Au6Zn12Sn (R-3m, no. 166)
functional: r2SCAN
imaginary part of the interband dielectric function at 3 eV: 7.5
imaginary part of the interband dielectric function at 5 eV: 3.3

Ti3W2MoB4 (Amm2, no. 38)
functional: r2SCAN
imaginary part of the interband dielectric function at 0.5 eV: 52
imaginary part of the interband dielectric function at 0.75 eV: 28
imaginary part of the interband dielectric function at 1 eV: 28
imaginary part of the interband dielectric function at 1.25 eV: 31
imaginary part of the interband dielectric function at 1.5 eV: 26
imaginary part of the interband dielectric function at 2 eV: 26

Ti3SiC (Cmcm, no. 63)
functional: r2SCAN
imaginary part of the interband dielectric function at 3 eV: 13
imaginary part of the interband dielectric function at 5 eV: 10

CaLaMg2Ag4 (R-3m, no. 166)
functional: r2SCAN
imaginary part of the interband dielectric function at 0.5 eV: 134
imaginary part of the interband dielectric function at 0.75 eV: 57
imaginary part of the interband dielectric function at 1 eV: 26
imaginary part of the interband dielectric function at 1.25 eV: 19
imaginary part of the interband dielectric function at 1.5 eV: 17
imaginary part of the interband dielectric function at 2 eV: 9.6

AgAuSn4 (I-4m2, no. 119)
functional: r2SCAN
imaginary part of the interband dielectric function at 0.5 eV: 157
imaginary part of the interband dielectric function at 0.75 eV: 127
imaginary part of the interband dielectric function at 1 eV: 77
imaginary part of the interband dielectric function at 1.25 eV: 45
imaginary part of the interband dielectric function at 1.5 eV: 34
imaginary part of the interband dielectric function at 2 eV: 19

Co2NiRh (I-4m2, no. 119)
functional: r2SCAN
imaginary part of the interband dielectric function at 3 eV: 17
imaginary part of the interband dielectric function at 5 eV: 5.3

ZrNi2Pt (P4/mmm, no. 123)
functional: r2SCAN
imaginary part of the interband dielectric function at 3 eV: 30
imaginary part of the interband dielectric function at 5 eV: 8.4

Sr2Ir2ZnGa (Ibam, no. 72)
functional: r2SCAN
imaginary part of the interband dielectric function at 0.5 eV: 53
imaginary part of the interband dielectric function at 0.75 eV: 43
imaginary part of the interband dielectric function at 1 eV: 23
imaginary part of the interband dielectric function at 1.25 eV: 17
imaginary part of the interband dielectric function at 1.5 eV: 22
imaginary part of the interband dielectric function at 2 eV: 18